Calculated properties

With r²SCAN0, we obtain for Ca-site Gd in ilmenite-type CaO3Sn (dopant: Gd, 25%) (remark: doubtful) a total magnetic moment per cell of 7 μB and a largest single-site spin moment (m_max) of 6.950 μB.
With SevenNet-l3i5 (machine-learned potential), we obtain for CoMgZn12 (C2/m, #12) a G_Hill of 18.24 GPa, an E_VRH of 50.24 GPa, a ν_VRH of 0.377, a longitudinal wave velocity of the polycrystalline aggregate of 3.690 km/s, a polycrystalline transverse sound velocity of 1.638 km/s and a θD^el of 222.4 K.
Calculations on C3Hf4N (110) (P4/mmm, #123) (film 11.4 angstroms in thickness) with SOGGA yield a density of electronic states g(E) within roughly 0.2 eV on either side of the Fermi level of 0.161 states/eV per atom.
With r²SCAN+D3(BJ)-ATM, we obtain for Ga6Ti5V (Immm, #71) a mean atomic volume of 15 Å³/atom.
With PET-OMat-S (machine-learned potential), we obtain for Nb substituting for Zr (6-fold site) in Zr3AlN2 (P63/mmc) (1 in 24) a substitution energy E_sub of 1.6 eV.
With HSE, we obtain for Bi substituting for Y in CsYZnTe3 (Cmcm) (1 in 6) a calculated maximum gap around the Fermi energy of 2.213 eV and a calculated E_LUMO − E_HOMO of 2.213 eV.
Calculations on Ru-site Co (next to 4 Al and 4 Ti) in Al2IrRu3Ti2 (P4/mmm, #123) (substituted fraction x = 1/12) with PET-OMat-S (machine-learned potential) yield a substitution energy E_sub of 0.4 eV.
Calculations on B2Ni5Zr (010) (Immm, #71) (film 15.2 angstroms in thickness) with PET-OMat-S (machine-learned potential) yield a specific surface energy of 2.3 J/m2.
With GGA-PBEsol, we obtain for a neutral interstitial Cu atom in BaO3Pb (Imma, #74) (30-atom supercell, elemental reference states) a defect formation enthalpy ΔHf of 1.5 eV.
With SOGGA, we obtain for the neutral N self-interstitial in InN6Sc2Y3 (P-3m1, #164) (36-atom supercell, elemental reference states) (remark: doubtful: it includes the strain energy of another functional's geometry) a defect formation enthalpy ΔHf of 2.0 eV.
With LDA, we obtain for Ag9Cu (110) (P4/mmm, #123) (film 8.1 angstroms in thickness) a density of electronic states g(E) within roughly 0.2 eV on either side of the Fermi level of 0.296 states/eV per atom.
With r²SCAN, we obtain for Ti-site Hf (next to 1 C and 5 O) in CO5Ti4 (P-1, #2) (substituted fraction x = 1/12) (remark: doubtful: the cell may not be fully relaxed) a density of electronic states g(E) within roughly 0.4 eV on either side of the Fermi level of 0.368 states/eV per atom.
With HSE, we obtain for AgCd2GaSe4 (100) (I-42m, #121) (film 6.0 angstroms in thickness) an E_vac − E_VBM of 6.3 eV.
Calculations on In-site Hg in InLiO6Pb2 (R3, #146) (substituted fraction x = 1/4) with r²SCAN yield a substitution energy E_sub of 5.2 eV.
Calculations on InRuZr6 (R-3, #148) with HSE yield a density of electronic states g(E) within roughly 0.4 eV on either side of the Fermi level of 0.747 states/eV per atom.
Calculations on IrTi2 (100) (I4/mmm, #139) (film 7.6 angstroms in thickness) with GGA-PBEsol yield a specific surface energy of 2.9 J/m2.